LC-ωPBE-D3(BJ)/SMD//B3LYP-D4 with no outer waters and a literature proton hydration energy predicts that the aqueous deprotonation with ligand loss [VO(C$_{6}$H$_{5}$O$_{2}$)(OH)(H$_{2}$O)$_{2}$]⁺ → [VO(C$_{6}$H$_{5}$O$_{2}$)(OH)$_{2}$] + H$_{2}$O + H⁺ (ligand, in any protonation state: catecholate) (remark: the same calculation in ωB97M-V/SMD missed its lab check; the method's mean absolute error on like measurements is 4.1 log units) has a pK_a at 25 °C of -6.4.

HSE06+rVV10 on r2SCAN+rVV10 geometries gives one Cr atom on free-standing monolayer 1T-ZrS2 with one S vacancy in the upper face (remark: not checked against measurements) an E$_{b}$(top→bottom) through the sheet, referenced to the landing site of 2.84 eV and an out-of-plane diffusion barrier across the sheet from the bottom side, from the landing site of 2.62 eV.